First-principles data

According to PBEsol, ZrN (space group P63/mmc) (remark: doubtful: the k-mesh, or the interpolation on it, may be too coarse) has a DOS within ~0.2 eV of E_F of 0.268 states/eV per atom and an average Fermi velocity of 4.962 10⁵ m/s. At the LDA level, the lead manganese rhenium oxide Pb2MnReO6 (space group Fm-3m, #225) (remark: doubtful) shows a DOS within ~0.2 eV of E_F of 0.425 states/eV per atom, a spin polarization P close to the Fermi level of -6.01 % and a maximum spin magnetic moment on a single atom of 3.044 Bohr magnetons. According to r²SCAN, MoTiCSi (space group R3m, #160) has a DOS within ~0.2 eV of E_F of 0.736 states/eV per atom and an average Fermi velocity of 3.534 10⁵ m/s. At the r²SCAN level, B2 IrAl (space group Pm-3m) (+1.5% biaxial strain in the (111) plane) (remark: doubtful) shows a DOS within ~0.2 eV of E_F of 0.277 states/eV per atom and an average Fermi velocity of 4.393 10⁵ m/s. At the LDA (VWN) level, intermetallic YCu (space group Cmcm, #63) shows a DOS within ~0.2 eV of E_F of 0.846 states/eV per atom and an average Fermi velocity of 3.131 10⁵ m/s. At the r²SCAN level, TiWCoCu (space group Pm) shows a DOS within ~0.2 eV of E_F of 0.519 states/eV per atom, a spin polarization P close to the Fermi level of 12.06 % and a maximum spin magnetic moment on a single atom of 1.208 Bohr magnetons. According to HSE06+D3(BJ), NbMo2S3Se3 (space group P3m1, #156) (uniaxial [1-100] strain of +1%) has a DOS within ~0.2 eV of E_F of 0.208 states/eV per atom. At the PBEsol level, Y2CoMnCSi2 (space group Cm, #8) shows a DOS within ~0.2 eV of E_F of 0.484 states/eV per atom. According to rSCAN, the cadmium selenide CdSe (space group Fm-3m, #225) has a DOS within ~0.2 eV of E_F of 0.191 states/eV per atom and an average Fermi velocity of 3.148 10⁵ m/s. At the LDA level, intermetallic Co2WAl3 (space group P-4m2, #115) shows a DOS within ~0.2 eV of E_F of 0.944 states/eV per atom. At the PBEsol level, intermetallic V7Rh (space group I4/mmm, #139) ((001) in-plane biaxial strain of -3%, no out-of-plane cell relaxation) (remark: doubtful: the average over energy may be far from the value at the Fermi level itself, and can even change the other way) shows a DOS within ~0.2 eV of E_F of 0.775 states/eV per atom. At the MS-B86bl level, intermetallic Au3Pd4 (space group I4/mmm, #139) shows a DOS within ~0.2 eV of E_F of 1.018 states/eV per atom. According to r²SCAN, intermetallic Hf2Pt3Cu3 (space group Pmmm, #47) (pressurized to 6 GPa) has a DOS within ~0.2 eV of E_F of 0.639 states/eV per atom. At the LDA level, TiMoS2Se2 (space group P3m1, #156) (+3% strain along [11-20], no Poisson relaxation) shows a DOS within ~0.2 eV of E_F of 0.318 states/eV per atom, an E(ε) − E(0) of 8.724 meV/atom and a σ (uniaxial, tension positive) of 4.895 GPa. At the rev-vdW-DF2 level, HfZrTaS6 (space group P3m1) (at 1 GPa) shows a DOS within ~0.2 eV of E_F of 0.300 states/eV per atom. According to r²SCAN, intermetallic BaPd5 (space group P6/mmm, #191) (in the unit cell of BaAu5) has a DOS within ~0.2 eV of E_F of 1.066 states/eV per atom.